[r²SCAN] diamond cubic Si (space group Fd-3m), Au on Si's site next to interstitial H, charge -1, C1 but nearly Cs symmetry, atom: the defect's H, with 1 Au as neighbours: on-site force constant along the stiffest axis (all other atoms fixed) = 13.6 eV/Å², on-site IFC (intermediate axis, other atoms fixed) = 0.80 eV/Å², self-force constant along the softest principal axis with the rest of the lattice frozen = 0.78 eV/Å², harmonic ZPE(H) − ZPE(D) = 51 meV